Relaxed structures from a DFT study of a Ga vacancy near the interface of Al2O3 on As-terminated In0.5Ga0.5As(001)

They can include metastable forms and reference structures, such as a clean host or a free molecule. Learned potentials proposed many of the starting structures, and made any amorphous part.

A periodic cell (Al58As56Ga23H4In24O81, net moment 1 μB), relaxed in HSE06:
246
Lattice="11.849 0 0 0 11.7451 0 -0.5169 -0.4714 31.2563" pbc="T T T"
As 7.948 2.069 0.196
As 4.191 4.774 0.231
As 0.935 0.756 0.253
H 5.301 5.809 0.331
As 8.143 7.795 0.274
As 10.786 4.989 0.438
As 0.793 6.66 0.526
As 9.639 9.743 0.641
As 3.491 9.39 0.651
In 0.036 2.841 1.557
In 5.834 8.8 1.567
Ga 2.708 11.537 1.609
In 5.783 3.018 1.702
Ga 8.578 0.069 1.754
Ga 2.713 5.825 1.936
Ga 9.069 6.037 1.877
In 11.747 8.728 1.924
As 4.175 1.384 3.027
As 10.155 1.478 3.102
As 7.466 4.493 3.116
As 4.274 7.288 3.22
As 7.308 10.252 3.217
As 1.486 4.211 3.301
As 1.468 10.234 3.34
As 10.209 7.376 3.535
Ga 8.778 2.922 4.601
In 5.739 0.018 4.664
In 11.672 0 4.696
Ga 2.925 2.829 4.692
In 5.817 5.818 4.719
Ga 2.891 8.743 4.717
In -0.045 5.743 4.798
Ga 8.728 8.856 4.792
As 7.402 1.464 6.106
As 1.5 1.424 6.162
As 4.258 4.31 6.182
As 10.113 4.333 6.187
As 1.53 7.286 6.199
As 7.37 7.336 6.198
As 4.221 10.26 6.181
As 10.125 10.295 6.221
Ga 8.765 0.029 7.641
Ga 2.888 5.813 7.639
Ga 8.771 5.868 7.641
In -0.091 8.781 7.646
Ga 2.859 -0.026 7.654
In -0.082 2.908 7.655
In 5.855 2.889 7.676
In 5.817 8.819 7.696
As 4.25 1.427 9.146
As 10.161 1.448 9.114
As 1.5 4.402 9.133
As 7.418 4.405 9.129
As 4.223 7.296 9.11
As 10.145 7.329 9.122
As 1.49 10.274 9.116
As 7.43 10.307 9.14
In -0.088 0 10.609
Ga 2.873 2.918 10.587
Ga 8.818 2.943 10.568
In 5.797 5.85 10.612
In -0.117 5.866 10.614
Ga 2.863 8.785 10.556
Ga 8.815 8.846 10.612
In 5.872 0.011 10.67
As 1.425 7.42 12.046
As 7.406 7.351 12.022
As 4.272 10.2 12.037
As 1.478 1.509 12.074
As 7.502 1.523 12.105
As 10.194 4.329 12.083
As 4.216 4.367 12.104
As 10.201 10.311 12.126
Ga 2.888 -0.032 13.392
Ga 8.777 5.848 13.416
Ga 2.748 5.888 13.43
Ga 8.952 0.151 13.617
In 5.904 2.97 13.604
In 5.891 8.805 13.598
In -0.101 2.905 13.69
In -0.063 8.886 13.678
As 4.301 1.312 14.871
As 4.129 7.286 14.88
As 10.058 7.3 14.909
As 7.557 10.377 14.935
As 1.445 4.53 15.071
As 7.464 4.526 15.055
As 1.58 10.47 15.062
As 10.398 1.381 15.355
As 2.741 2.683 16.253
Ga 2.971 8.895 16.339
In 5.77 -0.174 16.414
Ga 8.938 8.921 16.385
Ga 8.847 3.001 16.454
In 5.607 5.832 16.453
In 11.548 5.911 16.512
In 0.443 -0.104 17.217
As 4.547 3.635 17.544
As 6.685 8.021 17.5
As 0.868 8.023 17.57
As 7.371 1.478 17.73
H 8.483 0.446 17.762
As 4.82 9.618 17.918
As 10.788 9.509 18.044
As 10.017 4.547 18.237
H 1.236 7.682 18.999
Al 2.958 3.868 19.27
O 9.538 -0.297 19.726
O 1.376 4.573 19.72
Al 1.418 0.847 19.768
O -0.083 1.892 19.845
Al -0.199 3.681 19.845
O 6.838 5.811 19.776
Al 8.598 5.642 19.95
Al 6.889 7.758 19.895
O 2.703 2.239 20.081
Al 7.373 1.688 20.161
O 6.921 9.504 20.248
O 4.419 0.197 20.28
O 8.724 7.4 20.394
Al 10.335 1.004 20.463
O 9.055 2.276 20.504
O 3.776 5.033 20.477
Al 8.274 10.607 20.501
Al 5.555 10.688 20.541
Al 4.33 1.81 20.699
O 5.936 2.665 20.663
Al 5.418 5.651 20.807
O 7.04 0.091 20.863
Al 2.104 5.729 20.988
O 5.396 7.412 21.042
O 1.048 -0.231 21.105
O 2.603 7.407 21.376
O 11.124 3.742 21.592
O 8.698 4.891 21.584
O 0.348 6.297 21.551
Al 9.795 8.177 21.629
O -0.35 8.796 21.799
O 9.108 9.815 21.85
Al 9.253 3.25 21.994
Al 4.101 8.223 21.98
O 4.686 9.935 21.991
O 10.463 0.717 22.248
O 6.166 5.032 22.344
Al 1.045 7.768 22.329
Al 0.603 10.324 22.261
O 4.197 2.592 22.385
Al 6.034 3.23 22.398
O 1.939 4.705 22.487
O 7.684 2.492 22.594
Al 0.131 4.924 22.6
Al 7.849 5.827 22.882
Al 2.664 3.23 22.97
O 9.224 7.092 22.96
O 1.884 9.329 22.962
Al 9.696 10.794 23.18
Al 11.35 1.832 23.308
O 1.193 2.386 23.374
Al 4.729 10.898 23.538
O 5.814 0.696 23.688
O 10.007 2.95 23.657
O 4.048 7.647 23.694
O 11.377 10.667 23.746
O 8.411 -0.051 23.963
Al 7.407 1.401 23.953
O 1.185 7.237 24.038
O 3.482 0.439 24.122
O 5.974 3.094 24.248
O 7.024 6.998 24.183
O 11.395 5.103 24.293
O 8.223 4.787 24.353
O 6.075 9.966 24.353
Al 4.582 1.839 24.474
Al 2.52 8.505 24.516
O 9.005 9.368 24.499
Al 8.755 7.643 24.59
O 3.206 3.243 24.684
Al 5.339 7.123 24.761
O 3.706 9.893 24.823
Al 9.879 4.258 24.869
Al 7.667 10.375 24.93
O -0.142 1.324 24.993
Al 6.59 4.54 25.063
Al -0.202 -0.38 25.343
Al 1.41 2.279 25.272
O 5.053 5.426 25.263
Al 0.748 6.06 25.286
Al 2.966 -0.385 25.664
O 7.837 1.608 25.743
Al 3.557 4.572 25.857
O 2.388 5.814 25.928
O 9.526 6.892 25.924
O 1.286 10.673 25.912
Al 5.271 9.778 25.968
O 2.41 1.215 26.287
O 4.899 1.882 26.268
O 0.902 3.574 26.28
O 5.281 8.021 26.296
O 2.16 8.362 26.278
O 10.249 -0.059 26.434
O 9.792 3.394 26.402
Al 9.481 1.591 26.532
O 7.066 10.178 26.567
Al 6.516 2.253 26.743
O 6.753 4.019 26.717
O 0.237 6.654 26.87
O 4.365 11.028 26.858
Al 10.524 7.466 27.236
O 11.092 9.169 27.251
Al 1.078 9.479 27.319
Al 3.442 1.963 27.55
O 3.465 3.783 27.467
Al 2.063 6.914 27.457
Al 1.032 3.581 28.009
Al 5.143 7.537 28.029
Al 10.573 10.747 27.954
Al 9.627 3.628 28.239
O 3.763 6.445 28.214
Al 7.647 9.935 28.231
O 9.331 1.849 28.301
Al 6.701 4.772 28.325
O 8.368 8.381 28.335
O 6.862 1.933 28.396
O 6.529 6.507 28.433
O 0.403 11.057 28.367
O 1.811 2.055 28.619
O 1.737 8.385 28.633
Al 4.706 11.14 28.624
O 11.271 4.003 28.692
O 8.407 4.823 28.745
O 1.606 5.192 28.735
O 9.002 11.035 28.691
O 10.285 6.666 28.828
O 4.651 9.077 28.762
O 4.417 1.258 28.896
Al 3.54 4.828 28.988
O 6.503 11.086 28.987
Al 8.393 6.794 29.1
O 2.924 10.969 29.146
Al 7.963 0.726 29.173
O 5.385 4.007 29.195
Al 1.501 0.382 29.34
Al -0.209 5.607 29.453
Al 3.013 9.214 29.569
Al 5.645 2.276 29.677
H 9.552 9.467 30.469

A periodic cell (Al58As56Ga23H4In24O81, net moment 1 μB), relaxed in HSE06:
246
Lattice="11.849 0 0 0 11.7451 0 -0.5169 -0.4714 31.2563" pbc="T T T"
As 7.903 2.102 0.125
As 4.196 4.895 0.243
As 0.894 0.811 0.263
H 5.294 5.945 0.298
As 8.132 7.915 0.26
As 10.78 5.119 0.469
As 0.793 6.775 0.501
As 9.63 9.865 0.603
As 3.463 9.483 0.651
In 0.038 2.946 1.522
In 5.831 8.921 1.521
In 5.806 3.136 1.63
Ga 2.705 11.65 1.591
Ga 8.551 0.177 1.713
Ga 2.709 5.963 1.917
Ga 9.069 6.182 1.886
In 11.766 8.866 1.859
As 4.184 1.531 3.003
As 10.133 1.604 3.07
As 7.464 4.616 3.094
As 4.272 7.431 3.207
As 7.292 10.376 3.205
As 1.483 4.34 3.284
As 1.465 10.36 3.329
As 10.223 7.547 3.517
In 11.666 0.145 4.647
In 5.742 0.169 4.634
Ga 8.784 3.062 4.566
Ga 2.943 2.98 4.664
In 5.823 5.958 4.678
Ga 2.897 8.887 4.695
In -0.039 5.895 4.76
Ga 8.733 9.011 4.769
As 1.496 1.575 6.126
As 7.409 1.618 6.094
As 4.269 4.477 6.176
As 10.117 4.487 6.162
As 1.536 7.439 6.185
As 7.373 7.479 6.173
As 4.221 10.422 6.167
As 10.13 10.458 6.209
Ga 2.858 0.152 7.617
Ga 8.776 0.196 7.622
In -0.067 3.069 7.612
Ga 2.907 5.993 7.622
Ga 8.78 6.025 7.604
In -0.073 8.952 7.613
In 5.89 3.073 7.651
In 5.829 8.979 7.653
As 4.241 1.636 9.101
As 10.176 1.627 9.109
As 1.506 4.575 9.101
As 7.456 4.578 9.142
As 4.24 7.487 9.115
As 10.15 7.499 9.084
As 1.499 10.457 9.105
As 7.439 10.465 9.116
Ga 2.893 9.008 10.545
In -0.08 0.177 10.597
In 5.859 0.205 10.572
Ga 8.87 3.126 10.582
Ga 2.909 3.151 10.557
In -0.125 6.026 10.554
In 5.831 6.042 10.6
Ga 8.826 9 10.572
As 1.525 1.708 12.028
As 7.458 1.707 12.039
As 7.445 7.531 12.035
As 1.423 7.591 11.972
As 4.288 10.463 12.03
As 10.261 4.519 12.137
As 4.251 4.58 12.111
As 10.206 10.458 12.104
Ga 2.974 0.299 13.416
Ga 8.799 6.021 13.448
Ga 2.813 6.178 13.379
Ga 8.836 0.264 13.485
In 5.957 9.089 13.532
In 5.881 3.092 13.612
In -0.047 9 13.624
In 0.097 3.127 13.697
As 4.128 7.671 14.784
As 10.1 7.432 14.965
As 1.639 10.637 14.956
As 7.508 10.621 15.001
As 4.192 1.717 15.052
As 10.2 1.72 15.108
As 7.449 4.682 15.052
As 1.594 4.865 15.144
In 5.489 6.028 16.239
In 11.479 -0.201 16.325
Ga 8.812 9.008 16.382
Ga 2.994 9.152 16.415
In 5.689 0.164 16.51
As 3.523 4.084 16.479
Ga 8.773 3.218 16.565
In -0.254 6.065 16.639
As 6.618 8.099 17.547
As 0.909 8.231 17.565
H 8.448 0.654 17.814
As 7.356 1.7 17.843
As 10.786 9.695 18.005
As 4.881 9.861 17.984
As 10.185 4.514 18.267
As 3.35 1.222 18.763
Al 3.038 3.63 18.932
H 1.248 8.03 19.024
O 6.952 5.647 19.647
O 9.523 11.31 19.643
O 1.486 4.239 19.654
O -0.019 1.661 19.777
Al -0.097 3.447 19.894
Al 8.694 5.546 19.944
Al 6.882 7.605 19.931
O 3.895 4.803 20.104
Al 7.337 1.697 20.344
Al 1.529 0.822 20.361
Al 10.362 0.846 20.392
O 8.735 7.306 20.384
O 6.909 9.339 20.351
Al 8.242 10.491 20.427
O 9.101 2.157 20.457
O 7.017 -0.012 20.641
Al 5.515 5.349 20.643
Al 5.529 10.539 20.717
O 5.874 2.635 20.755
Al 2.214 5.434 20.882
O 5.403 7.109 20.948
Al 4.208 1.649 21.063
O 0.74 11.199 21.079
O 2.599 7.149 21.25
O 8.823 4.735 21.536
O 0.426 5.904 21.541
O 4.69 0.084 21.645
O 2.36 1.835 21.571
O 11.216 3.413 21.646
Al 9.663 8.088 21.733
O 11.41 8.452 21.774
O 9.121 9.799 21.821
Al 4.093 7.891 21.916
O 4.605 9.536 21.883
Al 9.314 3.072 22.002
O 10.433 0.702 22.209
Al 1.03 7.45 22.249
O 6.27 4.93 22.266
Al 0.448 9.995 22.257
O 2.267 4.598 22.424
O 7.695 2.299 22.511
Al 6.083 3.163 22.507
O 4.389 2.622 22.69
Al 0.402 4.576 22.738
Al 7.901 5.598 22.819
O 1.802 9.095 22.849
Al 2.638 2.979 22.911
O 8.951 7.031 22.981
Al 9.69 10.947 23.025
Al 11.399 1.887 23.198
Al 4.623 10.953 23.295
O 0.922 2.966 23.56
O 9.968 2.797 23.73
O 3.964 7.469 23.673
O 11.232 10.434 23.693
O 8.395 -0.118 23.947
O 5.862 0.664 23.99
O 1.169 7.084 23.996
O 3.431 0.467 24.124
Al 7.435 1.395 24.058
O 5.951 9.893 24.153
O 8.309 4.684 24.296
O 11.362 5.066 24.298
O 6.187 3.107 24.373
Al 2.467 8.414 24.433
Al 4.586 1.831 24.508
O 6.87 6.611 24.479
O 0.241 1.038 24.589
O 8.776 9.146 24.577
O 3.071 3.091 24.746
Al 8.563 7.454 24.699
O 3.59 9.857 24.696
Al 5.146 6.968 24.842
Al 7.53 10.282 24.778
Al 9.912 4.186 24.883
Al 6.632 4.725 25.078
Al -0.186 11.248 25.208
Al 1.413 2.241 25.311
O 4.895 5.284 25.324
Al 0.645 6.045 25.302
Al 2.911 11.326 25.61
O 7.879 1.584 25.81
Al 5.157 9.752 25.784
Al 3.432 4.443 25.869
O 1.254 10.57 25.873
O 2.24 5.669 25.981
O 9.46 6.741 25.975
O 2.108 8.253 26.213
O 4.849 1.972 26.313
O 5.146 8.008 26.27
O 10.402 0.092 26.358
O 2.354 1.121 26.372
O 0.718 3.364 26.396
O 6.918 10.148 26.431
O 9.77 3.4 26.456
Al 9.468 1.618 26.605
Al 6.505 2.366 26.64
O 6.805 4.127 26.724
O 4.294 10.954 26.789
O 0.153 6.655 26.896
Al 10.429 7.478 27.228
O 11.036 9.177 27.15
Al 1.04 9.401 27.251
Al 2.006 6.85 27.441
O 3.324 3.735 27.524
Al 3.394 1.917 27.571
Al 10.575 10.779 27.837
Al 5.073 7.549 28.011
Al 7.603 9.937 28.046
Al 0.978 3.525 28.086
O 3.715 6.428 28.202
O 8.356 8.389 28.229
O 6.833 1.97 28.31
Al 9.582 3.659 28.278
Al 6.666 4.809 28.339
O 9.31 1.868 28.369
O 0.37 11 28.377
O 6.477 6.548 28.458
Al 4.675 11.093 28.545
O 8.957 11.06 28.475
O 1.707 8.361 28.595
O 1.774 2.022 28.709
O 11.219 4.021 28.773
O 8.365 4.863 28.808
O 1.546 5.196 28.759
O 4.606 9.073 28.781
O 4.398 1.208 28.885
O 10.241 6.717 28.854
O 6.492 11.079 28.887
Al 3.493 4.822 28.979
Al 7.9 0.718 29.06
Al 8.351 6.833 29.073
O 2.891 10.958 29.128
O 5.333 4.007 29.168
Al 1.46 0.341 29.319
Al -0.235 5.656 29.422
Al 2.958 9.217 29.541
Al 5.624 2.261 29.58
H 9.489 9.616 30.419

A periodic cell (Al58As56Ga23H4In24O81, charge -2, net moment 1 μB), relaxed in HSE06:
246
Lattice="11.849 0 0 0 11.7451 0 -0.5169 -0.4714 31.2563" pbc="T T T"
As 7.934 2.08 0.126
As 4.168 4.869 0.22
As 8.127 7.859 0.248
As 0.897 0.782 0.265
H 5.282 5.902 0.294
As 10.736 5.047 0.452
As 0.752 6.713 0.502
As 3.462 9.446 0.644
As 9.635 9.824 0.59
In 0.023 2.908 1.53
In 5.835 8.874 1.509
In 5.801 3.086 1.582
Ga 2.709 11.613 1.591
Ga 8.593 0.145 1.686
In 11.761 8.828 1.839
Ga 2.694 5.933 1.898
Ga 9.05 6.118 1.872
As 4.193 1.485 2.987
As 10.143 1.56 3.081
As 7.448 4.557 3.078
As 4.273 7.386 3.191
As 7.31 10.34 3.177
As 1.487 4.3 3.274
As 1.467 10.31 3.319
As 10.216 7.496 3.493
In 5.755 0.119 4.619
In 11.679 0.099 4.649
Ga 8.787 3.021 4.563
Ga 2.947 2.929 4.651
In 5.824 5.91 4.666
Ga 2.905 8.844 4.689
In -0.047 5.849 4.75
Ga 8.731 8.961 4.754
As 1.508 1.527 6.123
As 7.415 1.567 6.084
As 4.279 4.415 6.157
As 10.121 4.438 6.16
As 1.542 7.385 6.168
As 7.38 7.429 6.162
As 4.233 10.376 6.156
As 10.137 10.402 6.193
Ga 2.879 0.109 7.616
Ga 8.788 0.144 7.611
In -0.062 3.018 7.612
Ga 2.909 5.922 7.6
Ga 8.79 5.979 7.606
In -0.066 8.899 7.602
In 5.838 8.928 7.647
In 5.904 3.024 7.65
As 4.254 1.597 9.099
As 10.181 1.573 9.107
As 1.512 4.521 9.097
As 7.471 4.526 9.146
As 4.257 7.394 9.077
As 10.168 7.447 9.08
As 1.51 10.402 9.086
As 7.457 10.417 9.099
Ga 2.898 8.905 10.486
In -0.06 0.132 10.592
In 5.895 0.174 10.558
Ga 2.917 3.107 10.57
Ga 8.881 3.072 10.603
In -0.121 5.966 10.566
In 5.83 5.968 10.613
Ga 8.848 8.955 10.563
As 4.337 10.325 11.907
As 1.571 1.623 12.024
As 1.434 7.537 11.969
As 7.478 7.459 12.009
As 7.442 1.693 12.066
As 4.249 4.529 12.142
As 10.222 10.418 12.096
As 10.298 4.445 12.164
Ga 3.096 0.148 13.31
Ga 2.837 6.161 13.41
Ga 8.871 0.254 13.465
Ga 8.791 5.937 13.455
In 5.999 9.037 13.484
In -0.044 8.949 13.621
In 5.802 2.995 13.703
In 0.209 3.086 13.733
As 4.177 7.677 14.776
As 1.657 10.59 14.899
As 4.058 1.556 15.004
As 10.086 7.388 14.953
As 7.561 10.565 14.956
As 10.239 1.717 15.102
As 7.386 4.676 15.072
As 1.649 4.872 15.216
In 11.546 -0.199 16.307
In 5.68 0.087 16.346
In 5.455 6.078 16.361
Ga 8.849 8.989 16.377
Ga 3.012 9.146 16.391
Ga 8.783 3.235 16.522
As 3.591 4.19 16.59
In -0.25 6.055 16.622
As 6.648 8.141 17.574
As 0.926 8.217 17.556
H 8.434 0.624 17.743
As 7.337 1.665 17.708
As 10.821 9.689 17.976
As 4.897 9.89 17.985
As 10.175 4.533 18.278
As 3.334 1.29 18.776
Al 3.04 3.722 18.944
H 1.252 8.011 19.017
O 1.479 4.287 19.698
O 6.953 5.675 19.684
O 9.516 11.333 19.657
O -0.038 1.704 19.781
Al -0.101 3.491 19.907
Al 8.7 5.568 19.957
Al 6.881 7.629 19.952
Al 7.302 1.704 20.16
O 3.89 4.834 20.185
Al 1.518 0.868 20.366
Al 10.332 0.898 20.368
O 9.043 2.181 20.45
O 8.735 7.329 20.409
O 6.899 9.355 20.397
Al 8.223 10.515 20.421
O 6.991 0.015 20.565
Al 5.514 5.378 20.679
Al 5.502 10.567 20.683
O 5.915 2.647 20.753
Al 2.214 5.472 20.915
O 5.402 7.136 20.982
Al 4.197 1.681 21.058
O 0.726 11.242 21.088
O 2.582 7.192 21.268
O 8.836 4.743 21.546
O 4.697 0.12 21.645
O 2.331 1.862 21.605
O 0.411 5.941 21.572
O 11.218 3.425 21.668
Al 9.644 8.123 21.758
O 11.393 8.489 21.789
O 9.102 9.841 21.837
Al 4.084 7.927 21.923
O 4.58 9.575 21.878
Al 9.29 3.064 22.02
O 10.41 0.779 22.194
O 6.277 4.939 22.289
Al 1.013 7.491 22.262
Al 0.436 10.033 22.255
Al 6.104 3.159 22.508
O 2.262 4.651 22.464
O 7.718 2.344 22.611
O 4.39 2.657 22.671
Al 0.394 4.615 22.763
Al 7.911 5.597 22.817
Al 2.641 3.022 22.916
O 1.787 9.139 22.86
O 8.935 7.045 22.997
Al 9.693 11.031 22.986
Al 11.416 1.949 23.181
Al 4.629 10.988 23.286
O 0.926 3.023 23.589
O 3.95 7.502 23.681
O 11.207 10.48 23.678
O 9.989 2.835 23.757
O 8.4 -0.119 23.967
O 5.861 0.688 23.995
O 1.148 7.138 24.011
O 3.438 0.498 24.128
Al 7.44 1.392 24.088
O 5.952 9.915 24.149
O 8.294 4.709 24.313
O 11.35 5.111 24.315
O 6.136 3.137 24.395
Al 2.457 8.454 24.44
O 0.267 1.056 24.549
Al 4.592 1.867 24.516
O 6.848 6.627 24.51
O 8.766 9.114 24.639
Al 8.546 7.429 24.725
O 3.589 9.888 24.698
O 3.079 3.112 24.752
Al 7.539 10.267 24.779
Al 9.903 4.225 24.904
Al 5.129 6.997 24.852
Al 6.604 4.748 25.077
Al -0.186 11.284 25.19
Al 1.415 2.261 25.308
O 4.868 5.318 25.34
Al 0.62 6.101 25.313
Al 2.91 11.354 25.607
O 7.874 1.606 25.828
Al 5.154 9.783 25.781
Al 3.409 4.472 25.873
O 1.247 10.587 25.855
O 2.208 5.688 25.983
O 9.464 6.715 25.989
O 2.11 8.276 26.22
O 4.844 1.981 26.329
O 5.132 8.043 26.272
O 10.417 0.138 26.351
O 2.349 1.14 26.376
O 0.706 3.362 26.404
O 6.912 10.168 26.43
O 9.761 3.433 26.474
Al 9.47 1.654 26.612
Al 6.496 2.39 26.656
O 6.791 4.151 26.724
O 4.289 10.977 26.793
O 0.137 6.704 26.909
O 11.028 9.209 27.147
Al 10.391 7.516 27.244
Al 1.034 9.423 27.246
O 3.305 3.753 27.523
Al 1.993 6.869 27.451
Al 3.395 1.932 27.578
Al 10.583 10.815 27.828
Al 5.063 7.574 28.007
Al 7.616 9.946 28.035
Al 0.986 3.543 28.086
O 3.712 6.448 28.192
O 8.392 8.393 28.195
O 6.831 1.992 28.325
Al 9.584 3.68 28.301
Al 6.661 4.841 28.333
O 9.315 1.886 28.376
O 6.475 6.581 28.438
O 0.38 11.026 28.363
Al 4.678 11.109 28.55
O 8.96 11.079 28.457
O 1.699 8.386 28.596
O 1.777 2.039 28.718
O 1.542 5.236 28.736
O 11.228 4.043 28.775
O 8.359 4.887 28.801
O 4.601 9.094 28.781
O 4.404 1.227 28.893
O 10.239 6.733 28.865
O 6.498 11.081 28.882
Al 3.498 4.843 28.977
Al 7.9 0.732 29.068
Al 8.352 6.845 29.081
O 2.896 10.976 29.136
O 5.327 4.037 29.153
Al 1.463 0.356 29.331
Al -0.222 5.684 29.406
Al 2.954 9.234 29.546
Al 5.621 2.293 29.602
H 9.515 9.572 30.409
